DFT results

| formula | space group | system | functional | bulk modulus [GPa] | observed |
|---|---|---|---|---|---|
| AlLuCl₆ | C2, no. 5 | - | PET-OMAD-S+D3(BJ) (machine-learned potential) | 15 | - |
| Ga₄In₃P₆As | R3m, no. 160 | - | PET-OMAD-S (machine-learned potential) | 69 | - |
| AgLaBaS₃ | Cmcm, no. 63 | - | PBEsol | 50 | - |
| AgCoCaSi₂ | I-4m2, no. 119 | cell parameters taken from CaCoCuSi₂ | SevenNet-0 (machine-learned potential) | 174 | - |
| Ni2In3Bi | Fmm2 | - | HSE06 | 85 | - |
| Ni₂PdPtCo₄ | Cmmm, no. 65 | at 10 gigapascals | r2SCAN | 257 | - |
| Cu | - | - | WC | 170 | bulk modulus = 137.8 GPa |
| Sc₃Sb₂Te | P-3m1, no. 164 | - | PBEsol | 70 | - |
| Al₄CdSb₄S | R3m, no. 160 | - | SevenNet-0 (machine-learned potential) | 48 | - |
| AlSc₃O | Pm-3m, no. 221 | - | r2SCAN | 109 | - |
| TlRhNbLi | F-43m, no. 216 | - | PBEsol | 150 | - |
| IrLiS₂ | P-3m1, no. 164 | - | LDA | 85 | - |
| Ir₆CrTi | P-6m2, no. 187 | - | SevenNet-0 (machine-learned potential) | 285 | - |
| Ir₆WTa | P-6m2, no. 187 | - | SevenNet-0 (machine-learned potential) | 332 | - |
| TlAt | Fm-3m, no. 225 | - | r2SCAN | 16 | - |
| InYCs₂I₆ | P4/mmm, no. 123 | - | MACE-MPA-0 (machine-learned potential) | 10 | - |
| AlGaS2 | Cm | - | PET-OMAD-S+D3(BJ) (machine-learned potential) | 42 | - |
| ordered Ta₁.₅Nb₁.₅Pt | Pmm2, no. 25 | - | HSE06 | 234 | - |
| Co₃Ir₃WTa | Amm2, no. 38 | - | PET-OMat-S (machine-learned potential) | 283 | - |
| Cr₂Hf₃C₂N₃ | R3m, no. 160 | - | MACE-MPA-0 (machine-learned potential) | 236 | - |
| Rb2PdNiH6 | P-3m1 | - | HSE06 | 25 | - |
| Y2Cu2Ge | Cmmm | - | SevenNet-0 (machine-learned potential) | 69 | - |
| RhVTe | F-43m, no. 216 | - | PBEsol | 136 | - |
| HfFeCoIn | F-43m | - | PET-OMat-S (machine-learned potential) | 153 | - |
| PbNi₉Fe₂ | P4/mmm, no. 123 | - | PBEsol | 197 | - |
| ordered GaAs₀.₅P₀.₅ | Pmc2₁, no. 26 | - | PBEsol | 77 | - |
| RhCoAs₂ | P2₁/m, no. 11 | - | r2SCAN | 171 | - |
| Al2NP | Pmn21 | - | PET-OMAD-S (machine-learned potential) | 118 | - |
| CuPt₄Co₃ | P4/mmm, no. 123 | - | MACE-MPA-0 (machine-learned potential) | 221 | - |
| AlAgRu₃Ta₃ | Pmm2, no. 25 | cell parameters taken from Mo₃Ru₃AgAl | PBEsol | 288 | - |
| CoLaSiP | P4/nmm, no. 129 | cell parameters taken from LaIrSiP | PBEsol | 69 | - |
| Ir₂CoMoV₂Si₃ | Amm2, no. 38 | - | MACE-MPA-0 (machine-learned potential) | 242 | - |